First-principles data

SnTaSe2 in P6_3/mmc by r2SCAN => magnetic moment per atom 0.00 Bohr magnetons per atom